{"compound": "monoclinic HfO2", "space_group": "P21/c", "system": "La on Hf's site next to Ta on Hf's site", "method": "PBE0", "binding energy E_b for La_Hf⁰ + Ta_Hf⁺ ⇌ (La_Hf-Ta_Hf)⁺ (isolated defects minus complex) [eV]": 0.19, "binding energy E_b for La_Hf⁻ + Ta_Hf⁺ ⇌ (La_Hf-Ta_Hf)⁰ (isolated defects minus complex) [eV]": 0.34, "binding energy E_b for La_Hf⁻ + Ta_Hf⁰ ⇌ (La_Hf-Ta_Hf)⁻ (isolated defects minus complex) [eV]": 0.14, "binding energy E_b for La_Hf⁻ + Ta_Hf⁻ ⇌ (La_Hf-Ta_Hf)²⁻ (isolated defects minus complex) [eV]": -0.05}